Calculated properties

* Au2In [P6_3/mmc, No. 194]: PBEsol D(E) averaged from about 0.2 eV below to about 0.2 eV above E_F 0.251 states/eV per atom
* MoMn [Cmmm, No. 65], -0.5% uniaxial strain along [100]: PW91 D(E) averaged from about 0.2 eV below to about 0.2 eV above E_F 0.992 states/eV per atom, mean Fermi speed 4.317 10⁵ m/s, spin polarisation in the vicinity of the Fermi level 38.39 %, largest on-site spin moment 1.529 Bohr magnetons
* BaTaO3 [Pm-3m, No. 221]: AM05 D(E) averaged from about 0.2 eV below to about 0.2 eV above E_F 0.229 states/eV per atom
* Fe2PtPdNi4 [Pmmm], -1% biaxial strain in the (001) plane: PBEsol D(E) averaged from about 0.2 eV below to about 0.2 eV above E_F 0.824 states/eV per atom, spin polarisation in the vicinity of the Fermi level -60.75 %, largest on-site spin moment 2.968 Bohr magnetons, E_strained − E_unstrained 2.364 meV per atom, ⟨σ_∥⟩ (tension positive) -3.071 GPa
* PtCu2Al [R-3m, No. 166]: PBEsol D(E) averaged from about 0.2 eV below to about 0.2 eV above E_F 0.389 states/eV per atom, mean Fermi speed 6.347 10⁵ m/s, orientationally averaged unscreened plasma frequency 6.572 eV, Drude plasma frequency for light polarized in the basal plane 7.433 eV, c-axis Drude plasma frequency 4.366 eV, direction-averaged resistivity scaling figure of merit (ρ_0λ) 8.821 10⁻¹⁶ Ω m²
* La2FeAlO6 [I4/m, No. 87]: BLYP D(E) averaged from about 0.2 eV below to about 0.2 eV above E_F 0.176 states/eV per atom, spin polarisation in the vicinity of the Fermi level -4.34 %, largest on-site spin moment 3.771 Bohr magnetons
* PtNiGe [Amm2, No. 38]: PBE D(E) averaged from about 0.2 eV below to about 0.2 eV above E_F 0.283 states/eV per atom
* SbVTe4, sheet: PBE D(E) averaged from about 0.2 eV below to about 0.2 eV above E_F 0.497 states/eV per atom, spin polarisation in the vicinity of the Fermi level 28.83 %, largest on-site spin moment 1.279 Bohr magnetons
* TaRhCu2 [P4/mmm, No. 123]: PBEsol D(E) averaged from about 0.2 eV below to about 0.2 eV above E_F 1.024 states/eV per atom, mean Fermi speed 2.920 10⁵ m/s, orientationally averaged unscreened plasma frequency 4.707 eV, Drude plasma frequency for light polarized in the basal plane 5.142 eV, c-axis Drude plasma frequency 3.685 eV, direction-averaged resistivity scaling figure of merit (ρ_0λ) 8.100 10⁻¹⁶ Ω m²
* Ag3Cu3Sn2 [Pmm2, No. 25], -2% biaxial strain in the (001) plane: r²SCAN D(E) averaged from about 0.2 eV below to about 0.2 eV above E_F 0.267 states/eV per atom, ⟨σ_∥⟩ (tension positive) -2.228 GPa
* Zr4C3N [R-3m], -0.75% biaxial strain in the (0001) plane: WC D(E) averaged from about 0.2 eV below to about 0.2 eV above E_F 0.176 states/eV per atom
* body-centered cubic Mg: r²SCAN D(E) averaged from about 0.2 eV below to about 0.2 eV above E_F 0.400 states/eV per atom
* NiSiBr6 [P4/mmm, No. 123]: LDA+U D(E) averaged from about 0.2 eV below to about 0.2 eV above E_F 0.576 states/eV per atom
* V6CoNi [Pm-3, No. 200]: optB88-vdW D(E) averaged from about 0.2 eV below to about 0.2 eV above E_F 1.087 states/eV per atom
* MgAl2PbO6 [P4/mmm, No. 123]: r2SCAN+rVV10 (remark: doubtful: the average over energy may be far from the value at the Fermi level itself, and can even change the other way) D(E) averaged from about 0.2 eV below to about 0.2 eV above E_F 0.602 states/eV per atom
* Ge9C [Cm, No. 8]: PBEsol D(E) averaged from about 0.2 eV below to about 0.2 eV above E_F 0.068 states/eV per atom